DFT results

* single Ag atom adsorbed on Hf(0001): RPBE (remark: the same calculation in r2SCAN+rVV10 missed its lab check on metal adatoms; the slab's magnetism may be an artefact) E_ads (vs. isolated atom, negative = bound) -2.584 eV
* lone Fe atom adsorbed on H-covered Si(100)-2×1 (two H per dimer, one on each Si atom): rev-vdW-DF2 (remark: the same calculation in r2SCAN+rVV10 missed its lab check on metal adatoms; the adatom is metastable, as it's lower once it enters or rearranges the surface; it lies within the top layers, so is no ordinary adatom) E_ads (vs. isolated atom, negative = bound) -3.130 eV
* single Pt atom adsorbed on Ag(110): r2SCAN+rVV10 (remark: this method missed its lab check on metal adatoms; the adatom is metastable, as it's lower once it enters or rearranges the surface) E_ads (vs. isolated atom, negative = bound) -5.122 eV
* a single Si adatom on Au(111): PBEsol (remark: not checked against measurements) E_ads (vs. isolated atom, negative = bound) -4.632 eV
* a single Au adatom on Ta(110) under 1.5% of biaxial compression: PBEsol (remark: the same calculation in r2SCAN+rVV10 missed its lab check on metal adatoms) E_ads (vs. isolated atom, negative = bound) -4.588 eV
* single rhenium adatom supported on monolayer SnS2 in the 1T phase: HSE06+D3(BJ)//r2SCAN+rVV10 (remark: the same calculation in r2SCAN+rVV10 missed its lab check on metal adatoms; the adatom is metastable, as it's lower once it enters or rearranges the surface) E_ads (vs. isolated atom, negative = bound) -4.210 eV
* single Ag adatom on clean MgO(100): rev-vdW-DF2 (remark: the same calculation in r2SCAN+rVV10 missed its lab check on metal adatoms) E_ads (vs. isolated atom, negative = bound) -0.570 eV
* single tin adatom supported on monolayer HfS2 in the 1T phase: rev-vdW-DF2 (remark: the same calculation in r2SCAN+rVV10 missed its lab check on metal adatoms) E_ads (vs. isolated atom, negative = bound) -2.325 eV
* single Au adatom on monolayer WS2 under 1.5% of biaxial tension: HSE06+D3(BJ)//r2SCAN+rVV10 (remark: the same calculation in r2SCAN+rVV10 missed its lab check on metal adatoms) E_ads (vs. isolated atom, negative = bound) -0.883 eV
* single Ni atom adsorbed on Pt(111): r2SCAN+rVV10 (remark: this method missed its lab check on metal adatoms; the program warned about an electronic state) E_ads (vs. isolated atom, negative = bound) -4.183 eV
* single P adatom on clean AlN(10-10): HSE06+D3(BJ)//r2SCAN+rVV10 (remark: not checked against measurements) E_ads (vs. isolated atom, negative = bound) -3.052 eV
* one Re atom adsorbed on the bare (0001) surface of α-Al2O3: HSE06+D3(BJ)//r2SCAN+rVV10 (remark: the same calculation in r2SCAN+rVV10 missed its lab check on metal adatoms) E_ads (vs. isolated atom, negative = bound) -1.561 eV
* single Ta adatom on bare CoSi2(111), ending in a Si-Co-Si trilayer: rev-vdW-DF2 (remark: the same calculation in r2SCAN+rVV10 missed its lab check on metal adatoms) E_ads (vs. isolated atom, negative = bound) -8.166 eV
* single Mn adatom on 3% biaxially tensile-strained Ru(0001): r2SCAN+rVV10 (remark: this method missed its lab check on metal adatoms; the program warned about an electronic state) E_ads (vs. isolated atom, negative = bound) -3.772 eV
* Mo on Cu(100)-supported pseudomorphic bilayer Zn (one adatom): RPBE (remark: the same calculation in r2SCAN+rVV10 missed its lab check on metal adatoms; a lower site may have been missed; the adatom is metastable, as it's lower once it enters or rearranges the surface; the adatom is partly embedded, or the surface buckles under it; probably depends on the cell's size; functionals disagree on its spin; the added element's arrangement is assumed) E_ads (vs. isolated atom, negative = bound) -2.632 eV
* single Cr adatom on clean InAs(110): rev-vdW-DF2 (remark: the same calculation in r2SCAN+rVV10 missed its lab check on metal adatoms; the adatom is metastable, as it's lower once it enters or rearranges the surface; it lies within the top layers, so is no ordinary adatom) E_ads (vs. isolated atom, negative = bound) -2.336 eV
* lone tin adatom on monolayer MoTe2: PBEsol (remark: the same calculation in r2SCAN+rVV10 missed its lab check on metal adatoms; functionals disagree on its spin) E_ads (vs. isolated atom, negative = bound) -1.275 eV
* Co on Ir(111)-supported pseudomorphic bilayer Pt (one adatom): PBEsol (remark: the same calculation in r2SCAN+rVV10 missed its lab check on metal adatoms; the added element's arrangement is assumed) E_ads (vs. isolated atom, negative = bound) -4.219 eV
* single Al adatom on Al(111) with 25% of the surface-layer atoms replaced by Pb: r2SCAN+rVV10 (remark: this method missed its lab check on metal adatoms; the adatom is metastable, as it's lower once it enters or rearranges the surface; the added element's arrangement is assumed) E_ads (vs. isolated atom, negative = bound) -2.961 eV
* adsorbed P monomer on clean HfO2(-111) (monoclinic phase): HSE06+D3(BJ)//r2SCAN+rVV10 (remark: not checked against measurements) E_ads (vs. isolated atom, negative = bound) -2.142 eV
* single S atom adsorbed on Zn(0001): r2SCAN+rVV10 (remark: not checked against measurements) E_ads (vs. isolated atom, negative = bound) -4.005 eV
* single Zn atom adsorbed on Pd(100): r2SCAN+rVV10 (remark: this method missed its lab check on metal adatoms; the slab's magnetism may be an artefact) E_ads (vs. isolated atom, negative = bound) -2.789 eV
* single W adatom on the Mo(110) surface alloy with 25 at.% Ta in the outermost layer: RPBE (remark: the same calculation in r2SCAN+rVV10 missed its lab check on metal adatoms; the added element's arrangement is assumed) E_ads (vs. isolated atom, negative = bound) -6.120 eV
* single F adatom on clean GaAs(110): r2SCAN+rVV10 (remark: not checked against measurements) E_ads (vs. isolated atom, negative = bound) -3.778 eV